Calculated properties

We ran PET-MAD, anharmonic (SCPH), on a structure that the potential relaxed and DFT didn't on Li2SrGeS4 (I-42m) (temperature: 300) and found that its anharmonicity σ, without zero-point motion, at 300 K by SCPH in a learned potential is 0.22.
When NaLa12Sn2VO24 (#146) (temperature: 300) is calculated with PET-MAD, anharmonic (SCPH), on a structure that the potential relaxed and DFT didn't, the anharmonicity σ, without zero-point motion, at 300 K by SCPH in a learned potential is 0.27.
When AgHg2BSe4 (I-4) (temperature: 300) is calculated with PET-OMAD, anharmonic (SCPH), on a structure that the potential relaxed and DFT didn't, the anharmonicity σ, without zero-point motion, at 300 K by SCPH in a learned potential is 0.32.